Calculated properties

Ni, (1 1 1) surface plane, 8.1 Å film
functional: WC
remark: doubtful: it includes the strain energy of another functional's geometry
surface energy σ: 2.27 J m-2
lab value: Ni (Fm-3m): mean surface energy = 2.28 J/m² (solid-vapor surface)

PtGe₂ [Pnnm, no. 58], (1 0 0) surface plane, 5.8 Å film
functional: PET-OMAD-S (machine-learned potential)
surface energy σ: 1.57 J m-2

AlN [F-43m], (110) surface, 18.5 Å film
functional: MEAM (force field)
surface energy σ: 1.80 J m-2

LaAu [Cmcm, no. 63], (0 1 0) surface plane, 22.7 Å film
functional: r²SCAN
surface energy σ: 0.78 J m-2